First-principles data

Compound; System; Theory; Remark; Thermochemical threshold energy at 0 K [eV]
gas-phase ion-pair formation e⁻ + BH(OMe)2 → BH(OMe)⁺ + OCH3⁻ + e⁻; -; ωB97M-V//ωB97X-D3(BJ); not checked against measurements; 10.58
gas-phase dissociative ionization e⁻ + MoO2(acac)2 → MoO(acac)2 + O⁺ + 2 e⁻; acac: acetylacetonato; PBE0-D3(BJ)//ωB97X-D3(BJ); not checked against measurements; 19.08
gas-phase dissociative electron attachment e⁻ + AlH(OtBu) → AlH + OtBu⁻; -; ωB97M-V//ωB97X-D3(BJ); not checked against measurements; 1.55
dissociative electron ionisation of isolated B(NH2)2 (products: B(NH2), NH2⁺, 2 e⁻); -; CCSD(T)//ωB97X-D3(BJ); not checked against measurements; 14.91
the gas-phase dissociative ionization e⁻ + PMe2(NCO) → PMe2⁺ + NCO + 2 e⁻; -; B2GP-PLYP-D3(BJ)//ωB97X-D3(BJ); not checked against measurements; 11.87
dissociative electron attachment to gas-phase IrOBr4 yielding IrBr4⁻ + O; -; B2GP-PLYP-D3(BJ)//ωB97X-D3(BJ); not checked against measurements; -0.86
the gas-phase dissociative ionization e⁻ + WH2F4 → WHF4⁺ + H + 2 e⁻; -; PBE0-D3(BJ)//ωB97X-D3(BJ); not checked against measurements; 10.94
gas-phase dissociative electron attachment e⁻ + iPr-fmd → (CH3)2CHNCHN⁻ + iPr; parent molecule: the neutral radical of the N,N'-diisopropylformamidinato ligand; ωB97M-V//ωB97X-D3(BJ); not checked against measurements; 1.33
electron-impact ion-pair formation from gas-phase IrBr3 giving IrBr2⁺ and Br⁻; -; ωB97M-V//ωB97X-D3(BJ); "not checked against measurements; a ground state's spin is unsure"; 8.35
gas-phase dissociative ionization e⁻ + AlMe2(Me-amd) → AlMe(Me-amd) + CH3⁺ + 2 e⁻; Me-amd: N,N'-dimethylacetamidinato; B2GP-PLYP-D3(BJ)//ωB97X-D3(BJ); not checked against measurements; 13.36
gas-phase dissociative ionization e⁻ + AlCl(NMe2) → AlCl⁺ + NMe2 + 2 e⁻; -; CCSD(T)//ωB97X-D3(BJ); not checked against measurements; 11.18
the gas-phase dissociative electron attachment e⁻ + ReOF4 → ReOF3 + F⁻; -; r2SCAN-D4//ωB97X-D3(BJ); not checked against measurements; 1.67